| compound | system | theory | remark | result |
|---|---|---|---|---|
| monoclinic zirconia | complex formed by a substitutional F impurity at the O site and a substitutional Sr impurity at the Zr site, charge -1, on the O site with 3 Zr at 2.05 to 2.16 Å, atom: Sr with 6 O at 2.28 to 2.45 Å and 1 F at 2.31 Å, part of the defect | HSE06 ΔSCF on r2SCAN geometries | such values missed their lab check, which had only other elements | ΔEB(Sr 3d) relative to Sr_Zr (q = -2) 0.48 eV |
| monoclinic hafnium oxide | complex formed by a substitutional Sr impurity at the Hf site and F in an interstitial position, charge -3, atom: Sr with 7 O at 2.31 to 2.52 Å and 1 F at 2.48 Å, part of the defect | PBEsol ΔSCF on r2SCAN geometries | such values missed their lab check, which had only other elements | ΔEB(Sr 3d) relative to Sr_Hf (q = -2) 0.09 eV |